Q: What does PBE give for cubic SrZrO3 (Pm-3m) (at 3 GPa)?
A: The calculated band gap is 3.3 eV.

Q: What does SevenNet-l3i5 (machine-learned potential) give for Zr3CN2 (C2/m) (C2/m ordering, 50% unlike pairs)?
A: The total energy minus that of the C2/m configuration in which 44% of pairs are unlike is 1.209 meV/atom.